[r²SCAN] Pt2AgSe3 (space group #164), neutral point defect Se_Pt (6-fold site), vs. pure elements, 36 atoms/cell: formation enthalpy = 1.30 eV
[r2SCAN+rVV10] Ru2Rh3CoAl6 (space group #139), neutral point defect Ru_Al (next to 4 Rh and 4 Ru), vs. pure elements, 24 atoms/cell (remark: doubtful): formation enthalpy = 2.96 eV
[GGA-PBEsol] CaCu6Sb4 (space group P3), neutral Cu vacancy (10-fold site), 33-atom cell, from the pure elements: formation enthalpy = 0.27 eV
[OFR2] MgZn3SeTe3 (space group R3m), neutral Se-on-Te antisite (site 3 of 3), 32-atom cell, from the pure elements (remark: doubtful: it includes the strain energy of another functional's geometry): formation enthalpy = -0.35 eV
[PET-OMat-S (machine-learned potential)] AlB3N4 (space group P-43m), neutral N vacancy, 64-atom cell, from the pure elements: formation enthalpy = 3.33 eV
[GGA-PBEsol] Nb2GaC (niobium gallium carbide) (space group #166), neutral point defect Nb_Ga, vs. pure elements, 28 atoms/cell: formation enthalpy = 0.18 eV
[r2SCAN+SOC] Hf2ZrRh (space group #123), neutral point defect Hf_Rh, vs. pure elements, 32 atoms/cell (remark: doubtful: it includes the strain energy of another functional's geometry): formation enthalpy = 3.09 eV
[GGA-PBEsol] Ni3Al (trinickel aluminide) (space group #194), neutral point defect Al_Ni, Ni-rich environment, 24 atoms per supercell: formation enthalpy = 0.81 eV